{"formula": "Hf2CuSi4(001) surface", "sg": "Cmcm", "case": "5.5 Å thick film", "xc": "LDA", "remark": "doubtful", "electronic DOS in a window of about ±0.2 eV centered on the Fermi energy [states/eV per atom]": 0.579}
{"formula": "Hf2Ti4In2C", "sg": "I4/mmm", "xc": "HSE06", "electronic DOS in a window of about ±0.2 eV centered on the Fermi energy [states/eV per atom]": 0.554}
{"formula": "V4Mo4Cr", "sg": "I4/mmm", "xc": "r²SCAN", "electronic DOS in a window of about ±0.2 eV centered on the Fermi energy [states/eV per atom]": 0.724}
{"formula": "MgLaNi2Ga2", "sg": "P-3m1", "xc": "TM", "electronic DOS in a window of about ±0.2 eV centered on the Fermi energy [states/eV per atom]": 0.631}